First-principles data

At the r²SCAN+rVV10 level, Sc2Po3 (space group C2/m, No. 12) shows a mean Bader atomic volume of scandium of 12.5 Å³ and a mean Bader atomic volume of polonium of 44.8 Å³.

According to DFT-r2SCAN, Y6As2P3S (space group C2/m, No. 12) has a mean Bader atomic volume of yttrium of 15.2 Å³, a mean Bader atomic volume of arsenic of 32.7 Å³, a mean Bader atomic volume of phosphorus of 31.0 Å³ and a mean Bader atomic volume of sulfur of 29.0 Å³.